First-principles data

We ran r2SCAN+rVV10 on one Ar atom in glassy SnO2 (at one cell's bottleneck, in a ring of 5 Sn and 5 O atoms, centred 1.1 Å from the nearest atom of the undisturbed glass, closest contact Ar to O 2.54 Å) (remark: a learned potential made the glass; bonds of the glass change; a lower path may be missing) and found that its hop length d over the migration barrier is 3.3 Å, its greatest start-to-end displacement of an atom of the glass matrix in the activated hop is 2.3 Å, its Em of that single hop from its higher-energy site (coarser settings) is 0.91 eV and its energy barrier for that single jump from its lower-energy side at coarser settings is 2.53 eV.
When a polar o-phase (Pca21) ZrO2 (010) film with 6 layers of metal ions and vacuum on both sides (polar axis: c, adsorbed H2O: 4 per face, cell area: 27 Å²) is calculated with r2SCAN+rVV10 (remark: not checked against measurements; the bare film is only metastable; some molecules are loosely bound and turn easily; sensitive to the arrangement of H), the ionisation energy change ΔIE from the bare film (bulk band-edge reference, two-face average) is 0.18 eV.